Relaxed structures from a DFT study of the reaction N-Ta(NtBu)(NEt2)2* + H → N-Ta(NtBu)(NEt2)(NEtCHMe)* + H2 (hydrogen abstraction by a radical; following N-H* + Ta(NtBu)(NEt2)3 → N-Ta(NtBu)(NEt2)2* + HNEt2; the grafted Ta is bonded to one N of the surface) on θ-TaN(0001), with a full layer of NH in the places of the next N

They can include metastable forms and reference structures, such as a clean host or a free molecule. Learned potentials proposed many of the starting structures, and made any amorphous part.

A slab (C12H40N51Ta49, net moment 0.1 μB), relaxed in r2SCAN+rVV10 with the first 36 atoms held:
152
Lattice="10.1499 0 0 -5.0749 8.79 0 0 0 27.5" pbc="T T F"
Ta 0 0 6
Ta 5.075 0 6
Ta 2.537 1.465 6
Ta 7.612 1.465 6
Ta 0 2.93 6
Ta 5.075 2.93 6
Ta -2.537 4.395 6
Ta 2.537 4.395 6
Ta 0 5.86 6
Ta 5.075 5.86 6
Ta -2.537 7.325 6
Ta 2.537 7.325 6
N 3.383 0 7.44
N 8.458 0 7.44
N 0.846 1.465 7.44
N 5.921 1.465 7.44
N -1.692 2.93 7.44
N 3.383 2.93 7.44
N 0.846 4.395 7.44
N 5.921 4.395 7.44
N -1.692 5.86 7.44
N 3.383 5.86 7.44
N -4.229 7.325 7.44
N 0.846 7.325 7.44
Ta 0 0 8.88
Ta 5.075 0 8.88
Ta 2.537 1.465 8.88
Ta 7.612 1.465 8.88
Ta 0 2.93 8.88
Ta 5.075 2.93 8.88
Ta -2.537 4.395 8.88
Ta 2.537 4.395 8.88
Ta 0 5.86 8.88
Ta 5.075 5.86 8.88
Ta -2.537 7.325 8.88
Ta 2.537 7.325 8.88
N 3.383 0 10.314
N 8.459 0 10.314
N 0.846 1.465 10.314
N 5.921 1.465 10.314
N -1.692 2.93 10.314
N 3.383 2.93 10.314
N 0.846 4.395 10.314
N 5.921 4.395 10.314
N -1.693 5.859 10.314
N 3.383 5.86 10.314
N -4.229 7.325 10.315
N 0.846 7.325 10.313
Ta 0.001 0 11.769
Ta 2.537 1.464 11.77
Ta 7.612 1.465 11.767
Ta 0 2.932 11.768
Ta 5.075 2.93 11.767
Ta -2.537 4.396 11.774
Ta 2.537 4.396 11.769
Ta -0.002 5.861 11.77
Ta 5.077 5.861 11.769
Ta -2.536 7.324 11.772
Ta 2.537 7.325 11.769
Ta -0.002 8.788 11.768
N 0.85 1.467 13.173
N 5.922 1.464 13.167
N -1.695 2.94 13.177
N 3.38 2.927 13.172
N 0.844 4.399 13.172
N 5.931 4.395 13.177
N -1.694 5.858 13.18
N 3.383 5.864 13.174
N -4.225 7.324 13.174
N 0.843 7.321 13.173
N -1.695 8.786 13.176
N 3.383 8.786 13.171
Ta 2.537 1.466 14.643
Ta 7.597 1.461 14.628
Ta 5.08 2.913 14.623
Ta 0.007 2.951 14.63
Ta 2.524 4.398 14.638
Ta -0.011 5.862 14.644
Ta 5.088 5.874 14.635
Ta 2.538 7.326 14.64
Ta -5.063 8.778 14.636
Ta -0.003 8.785 14.634
Ta -2.531 4.405 14.667
Ta -2.532 7.318 14.653
N 3.382 0.014 15.868
N 8.471 0.013 15.863
N 0.829 1.468 15.865
N 5.923 1.468 15.857
N 3.393 2.947 15.865
N 8.469 2.897 15.86
N 0.853 4.395 15.861
N 5.889 4.383 15.861
N 3.389 5.85 15.868
N 0.855 7.327 15.855
N 5.91 7.328 15.866
N -1.688 5.866 15.959
H 8.498 0.024 16.874
H 0.808 1.461 16.877
H 5.967 1.528 16.864
H -1.594 2.821 16.86
H 3.418 2.971 16.877
H 0.784 4.364 16.869
H 5.754 4.35 16.858
H 3.362 5.842 16.881
H 0.739 7.3 16.859
H 5.899 7.26 16.875
H -1.655 8.741 16.878
Ta -1.683 5.937 17.967
H 1.617 8.685 17.967
H 4.47 1.185 18.105
H 1.583 2.991 18.132
H -4.909 8.614 18.221
H 4.79 5.488 18.389
H 7.678 3.211 18.627
H 6.044 4.29 18.634
N -0.719 7.318 18.579
H -1.013 2.26 18.752
N -0.739 4.362 18.802
N -3.447 6.252 18.915
C 5.654 5.237 19.025
C 1.476 8.336 18.992
C -1.503 3.167 19.143
H 1.088 5.298 19.061
H 1.915 7.338 19.072
C 4.47 0.911 19.162
C 1.454 3.188 19.199
H 4.251 7.53 19.201
C 5.121 8.19 19.222
C 0.576 4.413 19.443
C -0.012 8.298 19.367
H 3.44 0.96 19.522
H 2.443 3.357 19.631
H -2.915 8.138 19.579
H 7.099 0.212 19.664
H 5.055 1.654 19.715
H 1.049 2.285 19.662
C -3.764 7.466 19.674
H 9.965 0.215 19.913
H 4.525 4.074 20.44
C 5.153 4.967 20.442
H 0.473 4.561 20.529
C 8.399 2.995 20.639
H -3.856 7.225 20.743
H 7.673 2.199 20.822
H 4.553 5.791 20.83
C -0.132 7.918 20.852
H 0.325 6.943 21.027
H -2.135 3.923 21.066
H 5.983 4.796 21.13
H -1.182 7.861 21.145
H -0.834 2.735 21.171
H 0.369 8.657 21.484

A slab (C12H40N51Ta49, net moment 0.1 μB), relaxed in r2SCAN+rVV10 with the first 36 atoms held:
152
Lattice="10.1499 0 0 -5.0749 8.79 0 0 0 27.5" pbc="T T F"
Ta 0 0 6
Ta 5.075 0 6
Ta 2.537 1.465 6
Ta 7.612 1.465 6
Ta 0 2.93 6
Ta 5.075 2.93 6
Ta -2.537 4.395 6
Ta 2.537 4.395 6
Ta 0 5.86 6
Ta 5.075 5.86 6
Ta -2.537 7.325 6
Ta 2.537 7.325 6
N 3.383 0 7.44
N 8.458 0 7.44
N 0.846 1.465 7.44
N 5.921 1.465 7.44
N -1.692 2.93 7.44
N 3.383 2.93 7.44
N 0.846 4.395 7.44
N 5.921 4.395 7.44
N -1.692 5.86 7.44
N 3.383 5.86 7.44
N -4.229 7.325 7.44
N 0.846 7.325 7.44
Ta 0 0 8.88
Ta 5.075 0 8.88
Ta 2.537 1.465 8.88
Ta 7.612 1.465 8.88
Ta 0 2.93 8.88
Ta 5.075 2.93 8.88
Ta -2.537 4.395 8.88
Ta 2.537 4.395 8.88
Ta 0 5.86 8.88
Ta 5.075 5.86 8.88
Ta -2.537 7.325 8.88
Ta 2.537 7.325 8.88
N 3.383 0 10.314
N 8.459 0 10.314
N 0.846 1.465 10.314
N 5.921 1.466 10.314
N -1.691 2.931 10.314
N 3.383 2.93 10.315
N 0.846 4.394 10.315
N 5.921 4.395 10.314
N -1.693 5.86 10.313
N 3.383 5.86 10.314
N -4.229 7.325 10.314
N 0.846 7.325 10.313
Ta 0.002 0 11.768
Ta 2.537 1.464 11.772
Ta 7.612 1.466 11.767
Ta 0 2.931 11.768
Ta 5.075 2.929 11.77
Ta -2.537 4.396 11.773
Ta 2.537 4.396 11.77
Ta -0.002 5.862 11.769
Ta 5.076 5.86 11.768
Ta -2.536 7.325 11.772
Ta 2.537 7.325 11.769
Ta -0.002 8.788 11.768
N 0.85 1.466 13.175
N 5.921 1.466 13.17
N -1.694 2.94 13.176
N 3.381 2.926 13.176
N 0.845 4.399 13.172
N 5.931 4.395 13.177
N -1.695 5.86 13.178
N 3.381 5.865 13.174
N -4.225 7.323 13.172
N 0.845 7.321 13.173
N -1.694 8.787 13.178
N 3.382 8.786 13.171
Ta 2.538 1.465 14.646
Ta 7.597 1.462 14.625
Ta 5.082 2.915 14.637
Ta 0.008 2.951 14.632
Ta 2.522 4.398 14.638
Ta -0.012 5.863 14.64
Ta 5.087 5.87 14.626
Ta 2.537 7.326 14.644
Ta -5.063 8.776 14.633
Ta -0.001 8.786 14.633
Ta -2.534 4.405 14.663
Ta -2.532 7.319 14.656
N 3.385 0.01 15.872
N 8.471 0.017 15.859
N 0.825 1.465 15.865
N 5.925 1.466 15.861
N 3.39 2.947 15.87
N 8.47 2.901 15.854
N 0.851 4.397 15.862
N 5.895 4.391 15.874
N 3.393 5.847 15.867
N 0.854 7.327 15.854
N 5.907 7.323 15.857
N -1.685 5.862 15.954
H 8.487 0.063 16.869
H 0.782 1.429 16.876
H 5.968 1.512 16.869
H -1.606 2.833 16.855
H 3.408 2.97 16.882
H 0.819 4.393 16.872
H 5.796 4.456 16.879
H 3.399 5.813 16.879
H 5.831 7.185 16.854
H 0.714 7.281 16.857
H -1.622 8.749 16.879
Ta -1.711 5.871 17.955
H 1.491 2.968 18.072
H 1.651 8.619 18.053
H 4.507 1.086 18.18
H 4.321 7.664 18.239
H -3.366 8.311 18.304
H -1.219 2.201 18.584
H 4.836 4.074 18.568
N -0.661 7.189 18.561
H 7.504 3.208 18.65
N -3.509 6.292 18.822
N -0.86 4.28 18.853
C 1.323 3.047 19.148
C -1.649 3.076 19.099
H 1.936 7.223 19.096
C -3.829 7.699 19.085
C 4.832 8.011 19.14
C 1.494 8.222 19.058
H 9.751 0.3 19.226
C 4.463 0.765 19.223
H 0.974 5.166 19.208
H 3.952 5.485 19.154
C 4.712 4.749 19.42
C 0 8.157 19.397
H 3.418 0.772 19.537
H 0.887 2.105 19.491
C 0.454 4.253 19.499
H 2.296 3.147 19.633
H 7.103 0.065 19.771
H 5.007 1.496 19.831
C 6.039 5.398 19.814
H 4.351 7.547 20.002
H -3.369 8.013 20.037
H 6.737 4.595 20.051
H 4.333 4.153 20.255
C 8.348 2.727 20.58
H 0.34 4.296 20.593
H 7.559 1.985 20.717
H 5.907 5.948 20.757
C -0.158 7.729 20.865
H -0.879 2.307 20.985
H 0.31 6.756 21.027
H -1.218 7.643 21.116
H -2.051 3.608 21.174
H 0.305 8.456 21.538

A slab (C12H40N51Ta49, net moment 0.2 μB), relaxed in r2SCAN+rVV10 with the first 36 atoms held:
152
Lattice="10.1499 0 0 -5.0749 8.79 0 0 0 27.5" pbc="T T F"
Ta 0 0 6
Ta 5.075 0 6
Ta 2.537 1.465 6
Ta 7.612 1.465 6
Ta 0 2.93 6
Ta 5.075 2.93 6
Ta -2.537 4.395 6
Ta 2.537 4.395 6
Ta 0 5.86 6
Ta 5.075 5.86 6
Ta -2.537 7.325 6
Ta 2.537 7.325 6
N 3.383 0 7.44
N 8.458 0 7.44
N 0.846 1.465 7.44
N 5.921 1.465 7.44
N -1.692 2.93 7.44
N 3.383 2.93 7.44
N 0.846 4.395 7.44
N 5.921 4.395 7.44
N -1.692 5.86 7.44
N 3.383 5.86 7.44
N -4.229 7.325 7.44
N 0.846 7.325 7.44
Ta 0 0 8.88
Ta 5.075 0 8.88
Ta 2.537 1.465 8.88
Ta 7.612 1.465 8.88
Ta 0 2.93 8.88
Ta 5.075 2.93 8.88
Ta -2.537 4.395 8.88
Ta 2.537 4.395 8.88
Ta 0 5.86 8.88
Ta 5.075 5.86 8.88
Ta -2.537 7.325 8.88
Ta 2.537 7.325 8.88
N 3.383 0 10.315
N 8.458 0 10.314
N 0.847 1.465 10.314
N 5.92 1.465 10.314
N -1.692 2.93 10.314
N 3.384 2.93 10.315
N 0.847 4.395 10.312
N 5.921 4.395 10.315
N -1.693 5.86 10.314
N 3.383 5.86 10.314
N -4.229 7.325 10.314
N 0.845 7.326 10.314
Ta 0.001 0.001 11.767
Ta 2.538 1.465 11.771
Ta 7.612 1.466 11.769
Ta 0 2.933 11.768
Ta 5.077 2.931 11.77
Ta -2.536 4.395 11.774
Ta 2.538 4.395 11.769
Ta -0.002 5.858 11.769
Ta 5.077 5.86 11.769
Ta -2.538 7.324 11.773
Ta 2.536 7.325 11.767
Ta -0.001 8.789 11.768
N 8.456 0.004 13.17
N 0.848 1.465 13.171
N 5.924 1.464 13.172
N -1.693 2.934 13.177
N 3.382 2.933 13.175
N 0.848 4.4 13.173
N 5.926 4.397 13.177
N -1.695 5.86 13.18
N 3.382 5.859 13.172
N -4.22 7.324 13.176
N 0.84 7.322 13.169
N -1.697 8.781 13.179
Ta 0.007 0.017 14.628
Ta 2.523 1.469 14.642
Ta 7.609 1.465 14.635
Ta 0.003 2.938 14.628
Ta 5.086 2.944 14.633
Ta 2.544 4.395 14.641
Ta 5.088 5.845 14.632
Ta -0.013 5.854 14.639
Ta 2.517 7.327 14.632
Ta 0.003 8.772 14.634
Ta -2.53 4.401 14.667
Ta -2.534 7.314 14.66
N 0.848 7.322 15.845
N 3.387 0.024 15.869
N 0.839 1.462 15.865
N 5.905 1.466 15.86
N -1.68 2.909 15.861
N 3.397 2.921 15.871
N 0.858 4.395 15.864
N 5.91 4.391 15.883
N 3.386 5.881 15.859
N 5.887 7.333 15.854
N 3.396 8.777 15.86
N -1.683 5.869 15.96
H 0.71 7.278 16.848
H 0.828 1.396 16.874
H 5.884 1.506 16.87
H -1.572 2.849 16.858
H 3.418 2.899 16.882
H 0.821 4.392 16.874
H 5.8 4.427 16.888
H 3.355 5.957 16.867
H 5.839 7.246 16.859
H 3.439 8.745 16.87
H -1.627 8.786 16.879
H 1.614 8.735 17.908
Ta -1.676 5.854 17.964
H 1.529 2.92 18.081
H 4.434 1.044 18.327
H 4.17 4.977 18.262
H 7.568 3.083 18.516
H -1.137 2.123 18.648
N -0.597 7.146 18.591
H -3.224 8.312 18.609
H 5.249 7.828 18.734
N -0.851 4.222 18.819
N -3.476 6.26 18.814
H 2.045 7.258 18.773
C 1.583 8.243 18.881
C -1.635 3.012 19.066
C -3.893 7.626 19.136
C 1.311 2.97 19.151
H 0.993 5.092 19.197
H 6.29 4.256 19.253
C 4.407 5.246 19.294
C 4.527 0.681 19.354
H 0.831 2.033 19.442
C 0.139 8.097 19.388
C 0.455 4.189 19.488
C 5.912 5.242 19.534
H 3.959 6.217 19.511
H 7.256 0.037 19.587
H 2.26 3.025 19.688
H 3.528 0.621 19.789
H 5.104 1.416 19.926
H 3.933 4.512 19.95
C 8.226 2.764 20.545
H 0.326 4.242 20.579
H 6.093 5.326 20.616
C -3.894 7.956 20.625
H 7.487 1.969 20.664
H 1 0.232 20.776
C 0.191 7.603 20.843
H 0.755 6.671 20.908
H 7.841 3.669 21.018
H -1.024 2.46 21.082
H -2.932 7.705 21.075
H -0.816 7.417 21.217
H 5.477 7.414 21.164
H 0.675 8.344 21.486

A slab (C12H40N51Ta49, net moment 0.2 μB), relaxed in r2SCAN+rVV10 with the first 36 atoms held:
152
Lattice="10.1499 0 0 -5.0749 8.79 0 0 0 27.5" pbc="T T F"
Ta 0 0 6
Ta 5.075 0 6
Ta 2.537 1.465 6
Ta 7.612 1.465 6
Ta 0 2.93 6
Ta 5.075 2.93 6
Ta -2.537 4.395 6
Ta 2.537 4.395 6
Ta 0 5.86 6
Ta 5.075 5.86 6
Ta -2.537 7.325 6
Ta 2.537 7.325 6
N 3.383 0 7.44
N 8.458 0 7.44
N 0.846 1.465 7.44
N 5.921 1.465 7.44
N -1.692 2.93 7.44
N 3.383 2.93 7.44
N 0.846 4.395 7.44
N 5.921 4.395 7.44
N -1.692 5.86 7.44
N 3.383 5.86 7.44
N -4.229 7.325 7.44
N 0.846 7.325 7.44
Ta 0 0 8.88
Ta 5.075 0 8.88
Ta 2.537 1.465 8.88
Ta 7.612 1.465 8.88
Ta 0 2.93 8.88
Ta 5.075 2.93 8.88
Ta -2.537 4.395 8.88
Ta 2.537 4.395 8.88
Ta 0 5.86 8.88
Ta 5.075 5.86 8.88
Ta -2.537 7.325 8.88
Ta 2.537 7.325 8.88
N 3.382 0 10.313
N 8.458 0 10.314
N 0.845 1.464 10.314
N 5.92 1.466 10.314
N -1.691 2.93 10.314
N 3.383 2.93 10.314
N 0.845 4.395 10.315
N 5.921 4.395 10.314
N -1.691 5.859 10.315
N 3.383 5.86 10.313
N -4.229 7.325 10.314
N 0.845 7.325 10.314
Ta 5.073 -0.001 11.768
Ta 2.537 1.466 11.769
Ta 7.61 1.466 11.767
Ta 0 2.933 11.769
Ta 5.074 2.931 11.77
Ta -2.536 4.395 11.773
Ta 2.537 4.397 11.77
Ta 0.001 5.861 11.774
Ta 5.076 5.858 11.768
Ta -2.536 7.323 11.769
Ta 2.536 7.324 11.768
Ta -5.075 8.788 11.767
N 0.845 1.466 13.173
N 5.919 1.464 13.171
N -1.692 2.937 13.176
N 3.382 2.929 13.173
N 0.841 4.398 13.178
N 5.928 4.396 13.179
N -1.689 5.857 13.178
N 3.386 5.862 13.172
N -4.224 7.32 13.171
N 0.841 7.324 13.177
N -1.695 8.788 13.174
N 3.382 8.788 13.169
Ta 5.063 0.001 14.63
Ta 2.54 1.483 14.64
Ta 7.593 1.461 14.628
Ta 0.011 2.949 14.633
Ta 5.065 2.932 14.641
Ta 2.539 4.401 14.633
Ta 5.082 5.855 14.634
Ta -2.519 7.299 14.64
Ta 2.537 7.325 14.633
Ta 5.069 8.77 14.631
Ta -2.525 4.405 14.658
Ta -0.004 5.861 14.666
N -4.224 7.338 15.841
N 3.362 0.009 15.861
N 8.461 0.019 15.858
N 0.83 1.443 15.856
N 5.925 1.468 15.864
N 3.377 2.936 15.875
N 8.469 2.894 15.853
N 0.86 4.387 15.886
N 5.916 4.385 15.872
N 3.383 5.863 15.865
N 0.855 7.348 15.86
N -1.7 5.864 15.958
H -4.113 7.277 16.845
H 8.481 0.076 16.868
H 0.788 1.368 16.863
H 5.998 1.483 16.873
H -1.586 2.89 16.859
H 3.372 2.935 16.886
H 0.869 4.275 16.891
H 5.927 4.446 16.882
H 3.343 5.844 16.875
H 0.854 7.468 16.858
H -1.716 8.77 16.871
H 4.334 7.29 17.901
Ta -1.689 5.865 17.965
H 4.334 1.306 18.079
H 1.211 2.576 18.253
H 4.497 4.786 18.3
H 1.166 6.467 18.515
H 7.102 3.292 18.611
N -3.344 6.157 18.594
H 1.271 8.198 18.65
H 8.361 2.084 18.734
N -1.145 4.102 18.813
N -0.687 7.392 18.824
H -4.759 8.393 18.788
C 4.766 7.5 18.88
C 8.032 3.057 19.138
C 0.753 7.32 19.067
C 4.391 1.1 19.151
H 0.783 4.772 19.248
H -2.363 8.553 19.203
C 0.868 2.647 19.287
C 4.758 5.037 19.332
H 5.44 1.157 19.45
C 5.609 6.316 19.383
H 0.253 1.774 19.511
C 0.119 3.952 19.531
C -1.312 8.54 19.492
H 3.956 7.721 19.581
H 3.863 1.896 19.679
H 5.305 4.196 19.763
H 1.745 2.607 19.937
H 3.831 5.167 19.899
C 1.115 7.192 20.546
C 7.749 2.891 20.627
H -0.042 4.067 20.613
H -1.292 8.404 20.583
H 2.174 6.956 20.662
H 6.918 2.198 20.779
C 6.002 6.596 20.842
H -3.617 7.546 20.917
H 0.529 6.402 21.018
H 7.483 3.849 21.076
H 0.924 8.122 21.085
H 8.61 2.49 21.164
H 6.659 5.81 21.216
H 5.114 6.645 21.479

A slab (C12H40N51Ta49, net moment 0.7 μB), relaxed in r2SCAN+rVV10 with the first 36 atoms held:
152
Lattice="10.1499 0 0 -5.0749 8.79 0 0 0 30" pbc="T T F"
Ta 0 0 6
Ta 5.075 0 6
Ta 2.537 1.465 6
Ta 7.612 1.465 6
Ta 0 2.93 6
Ta 5.075 2.93 6
Ta -2.537 4.395 6
Ta 2.537 4.395 6
Ta 0 5.86 6
Ta 5.075 5.86 6
Ta -2.537 7.325 6
Ta 2.537 7.325 6
N 3.383 0 7.44
N 8.458 0 7.44
N 0.846 1.465 7.44
N 5.921 1.465 7.44
N -1.692 2.93 7.44
N 3.383 2.93 7.44
N 0.846 4.395 7.44
N 5.921 4.395 7.44
N -1.692 5.86 7.44
N 3.383 5.86 7.44
N -4.229 7.325 7.44
N 0.846 7.325 7.44
Ta 0 0 8.88
Ta 5.075 0 8.88
Ta 2.537 1.465 8.88
Ta 7.612 1.465 8.88
Ta 0 2.93 8.88
Ta 5.075 2.93 8.88
Ta -2.537 4.395 8.88
Ta 2.537 4.395 8.88
Ta 0 5.86 8.88
Ta 5.075 5.86 8.88
Ta -2.537 7.325 8.88
Ta 2.537 7.325 8.88
N 3.383 0 10.313
N 8.459 0 10.314
N 0.846 1.465 10.314
N 5.921 1.465 10.314
N -1.692 2.93 10.314
N 3.383 2.93 10.314
N 0.846 4.395 10.314
N 5.921 4.396 10.314
N -1.693 5.859 10.314
N 3.383 5.86 10.314
N -4.229 7.325 10.315
N 0.846 7.325 10.313
Ta 0.001 0 11.769
Ta 2.537 1.464 11.77
Ta 7.612 1.465 11.768
Ta 0 2.932 11.768
Ta 5.076 2.93 11.767
Ta -2.537 4.396 11.774
Ta 2.537 4.396 11.769
Ta -0.001 5.861 11.77
Ta 5.077 5.861 11.77
Ta -2.536 7.324 11.772
Ta 2.537 7.325 11.769
Ta -0.002 8.787 11.768
N 0.85 1.467 13.173
N 5.921 1.464 13.168
N -1.695 2.94 13.178
N 3.38 2.927 13.172
N 0.844 4.399 13.172
N 5.931 4.395 13.178
N -1.694 5.858 13.18
N 3.383 5.864 13.175
N -4.225 7.324 13.175
N 0.843 7.321 13.173
N -1.695 8.787 13.176
N 3.383 8.786 13.172
Ta 2.537 1.466 14.642
Ta 7.597 1.461 14.628
Ta 5.08 2.912 14.623
Ta 0.007 2.951 14.63
Ta 2.524 4.398 14.638
Ta -0.012 5.862 14.645
Ta 5.088 5.875 14.635
Ta 2.538 7.327 14.64
Ta -5.063 8.778 14.636
Ta -0.003 8.785 14.634
Ta -2.531 4.406 14.667
Ta -2.532 7.318 14.653
N 3.382 0.014 15.868
N 8.472 0.014 15.863
N 0.829 1.468 15.866
N 5.923 1.468 15.858
N 3.392 2.947 15.865
N 8.47 2.897 15.86
N 0.853 4.395 15.861
N 5.889 4.383 15.861
N 3.389 5.85 15.868
N 0.855 7.328 15.855
N 5.91 7.328 15.866
N -1.688 5.866 15.959
H 8.498 0.023 16.874
H 0.808 1.461 16.877
H 5.965 1.526 16.865
H -1.594 2.82 16.861
H 3.418 2.969 16.877
H 0.785 4.364 16.869
H 5.753 4.35 16.858
H 3.361 5.843 16.881
H 0.738 7.302 16.859
H 5.9 7.26 16.876
H -1.654 8.743 16.878
Ta -1.683 5.937 17.967
H 1.619 8.686 17.971
H 4.47 1.184 18.109
H 1.582 2.99 18.131
H -4.909 8.615 18.216
H 4.79 5.487 18.39
H 7.678 3.21 18.628
H 6.045 4.29 18.636
N -0.718 7.317 18.579
H -1.014 2.26 18.751
N -0.739 4.362 18.802
N -3.447 6.253 18.914
C 5.654 5.237 19.026
C 1.478 8.334 18.994
C -1.503 3.166 19.143
H 1.088 5.297 19.062
H 1.915 7.336 19.072
C 4.471 0.91 19.166
C 1.454 3.187 19.198
H 4.25 7.532 19.197
C 5.12 8.191 19.217
C 0.576 4.412 19.443
C -0.011 8.296 19.369
H 3.442 0.959 19.527
H 2.443 3.357 19.63
H -2.917 8.14 19.576
H 7.1 0.208 19.669
H 5.058 1.651 19.719
H 1.05 2.284 19.662
C -3.765 7.468 19.672
H 9.964 0.218 19.908
H 4.53 4.074 20.444
C 5.155 4.969 20.444
H 0.473 4.559 20.529
C 8.399 2.994 20.639
H -3.858 7.228 20.74
H 7.672 2.2 20.821
H 4.553 5.793 20.831
C -0.132 7.914 20.853
H 0.327 6.939 21.027
H -2.133 3.923 21.066
H 5.986 4.803 21.131
H -1.182 7.854 21.145
H -0.834 2.732 21.17
H 0.367 8.653 21.487

A slab (C12H39N51Ta49, net moment 0.7 μB), relaxed in r2SCAN+rVV10 with the first 36 atoms held:
151
Lattice="10.1499 0 0 -5.0749 8.79 0 0 0 30" pbc="T T F"
Ta 0 0 6
Ta 5.075 0 6
Ta 2.537 1.465 6
Ta 7.612 1.465 6
Ta 0 2.93 6
Ta 5.075 2.93 6
Ta -2.537 4.395 6
Ta 2.537 4.395 6
Ta 0 5.86 6
Ta 5.075 5.86 6
Ta -2.537 7.325 6
Ta 2.537 7.325 6
N 3.383 0 7.44
N 8.458 0 7.44
N 0.846 1.465 7.44
N 5.921 1.465 7.44
N -1.692 2.93 7.44
N 3.383 2.93 7.44
N 0.846 4.395 7.44
N 5.921 4.395 7.44
N -1.692 5.86 7.44
N 3.383 5.86 7.44
N -4.229 7.325 7.44
N 0.846 7.325 7.44
Ta 0 0 8.88
Ta 5.075 0 8.88
Ta 2.537 1.465 8.88
Ta 7.612 1.465 8.88
Ta 0 2.93 8.88
Ta 5.075 2.93 8.88
Ta -2.537 4.395 8.88
Ta 2.537 4.395 8.88
Ta 0 5.86 8.88
Ta 5.075 5.86 8.88
Ta -2.537 7.325 8.88
Ta 2.537 7.325 8.88
N 3.384 0 10.314
N 8.458 0 10.315
N 0.845 1.464 10.314
N 5.921 1.465 10.315
N -1.692 2.93 10.314
N 3.384 2.93 10.314
N 0.845 4.396 10.315
N 5.92 4.395 10.314
N -1.691 5.86 10.314
N 3.383 5.86 10.314
N -4.23 7.325 10.315
N 0.846 7.325 10.315
Ta 0.001 0 11.771
Ta 2.536 1.466 11.768
Ta 7.612 1.466 11.769
Ta -0.001 2.932 11.767
Ta 5.076 2.929 11.77
Ta -2.537 4.397 11.771
Ta 2.536 4.396 11.767
Ta -0.001 5.862 11.775
Ta 5.077 5.861 11.768
Ta -2.536 7.325 11.77
Ta 2.537 7.323 11.77
Ta -0.002 8.788 11.768
N 0.846 1.465 13.173
N 5.919 1.469 13.173
N 3.382 2.928 13.172
N 8.452 2.934 13.173
N 0.841 4.399 13.175
N 5.93 4.394 13.176
N -1.69 5.862 13.179
N 3.383 5.865 13.171
N -4.226 7.324 13.174
N 0.842 7.318 13.181
N -1.693 8.788 13.171
N 3.387 8.787 13.177
Ta 2.532 1.468 14.637
Ta 7.61 1.474 14.637
Ta 0 2.945 14.622
Ta 5.082 2.912 14.643
Ta -2.529 4.404 14.648
Ta 2.518 4.397 14.625
Ta 5.091 5.872 14.634
Ta -2.533 7.325 14.644
Ta 2.548 7.305 14.637
Ta -5.067 8.782 14.646
Ta -0.021 8.785 14.629
Ta -0.009 5.863 14.676
N 3.384 0.014 15.852
N 8.443 0.004 15.868
N 5.931 1.448 15.866
N 0.836 1.475 15.868
N 8.459 2.908 15.853
N 3.384 2.95 15.859
N 0.857 4.377 15.87
N 5.903 4.389 15.856
N 3.393 5.842 15.858
N 5.912 7.326 15.865
N 0.866 7.356 15.88
N -1.716 5.87 15.959
H -1.549 8.708 16.849
H 8.41 0.004 16.88
H 0.851 1.487 16.88
H 5.964 1.453 16.878
H -1.616 2.914 16.861
H 3.371 3 16.868
H 0.896 4.162 16.855
H 5.968 4.476 16.863
H 3.368 5.831 16.869
H 5.948 7.218 16.871
H 0.907 7.485 16.882
Ta -1.653 5.874 17.939
H 3.856 1.534 18.064
H 4.429 4.464 18.157
H 4.449 7.015 18.236
H -0.727 1.373 18.292
H 0.944 5.127 18.368
H -2.994 8.505 18.458
N -0.866 4.087 18.621
N 6.826 5.753 18.601
N -1.098 7.691 18.725
H 5.647 0.187 18.902
H 0.933 7.266 18.944
C 3.364 1.333 19.017
H 7.618 2.945 19.021
H 2.484 1.98 19.078
C 0.231 4.758 19.113
C -2.135 8.66 19.115
C 4.843 4.432 19.167
C -0.794 1.713 19.329
H 5.462 3.536 19.25
C 4.777 6.922 19.274
C 0.208 8.01 19.288
C -1.517 3.052 19.411
C 5.673 5.688 19.462
H 5.314 7.831 19.546
H 0.22 1.774 19.731
H 4.044 1.628 19.817
H 8.812 0.957 19.901
H 4.013 4.342 19.875
H 3.888 6.848 19.909
H -2.493 8.46 20.138
H -1.614 3.355 20.462
C 0.747 4.632 20.507
H 1.238 3.664 20.682
H 1.489 5.407 20.704
C 0.239 8.049 20.816
C 6.144 5.64 20.924
H 6.742 4.742 21.095
H -3.387 6.512 21.147
H 4.717 0.083 21.21
H -0.16 7.122 21.229
H 1.262 8.18 21.177
H -0.046 4.726 21.254
H 5.295 5.626 21.613
